Computed values

With HISS, we obtain for a (110) film of BaPdTe (about 11 Å thick (on the ordered crystal's own axes), with Ca for the outermost Ba) a calculated smallest direct gap of 1.376 eV.
Calculations on Ag2GeS4Sr (I222, no. 23) with r2SCAN+SOC yield a calculated smallest direct gap of 1.146 eV.
Calculations on the (010) surface of Ca2MgPAs (Cmc21) (7.9 Å film) with HSE06 yield a calculated smallest direct gap of 1.652 eV.
Calculations on ScSe2 (C2/m, no. 12) with HSE06 yield a calculated smallest direct gap of 1.705 eV.
With HSE06, we obtain for the (100) face of AuKO2 (Cmcm, no. 63) (4.3 Å film) a calculated smallest direct gap of 3.726 eV.
With HSE06, we obtain for the (001) face of Cl6In2Zr (C2/m, no. 12) (5.7 Å film) a calculated smallest direct gap of 3.662 eV.
Calculations on Al2Cs2P2S (C2/m, no. 12) with HISS+SOC yield a calculated smallest direct gap of 3.149 eV and a hole mass (harmonic mean over directions) of 0.628 m_e.
Calculations on the (010) face of HfO8RuW2 (Cmm2, no. 35) (3.4 Å film) with r2SCAN+rVV10 (remark: doubtful: the gap is so narrow that the bands may be crossed or inverted) yield a calculated smallest direct gap of 0.106 eV.